{"formula": "AuAlS2", "sg": "P2/c", "xc": "DD-PBE0", "calculated band gap [eV]": 1.30}
{"formula": "SnLi₂GeBr₆", "sg": "#146", "xc": "PBEsol", "elastic constant C13 [GPa]": 11.09, "elastic constant C33 [GPa]": 25.93, "elastic constant C44 [GPa]": 8.07, "Poisson's ratio (Hill average)": 0.317, "longitudinal speed of sound in a polycrystal [km/s]": 2.519, "transverse speed of sound in a polycrystal [km/s]": 1.304}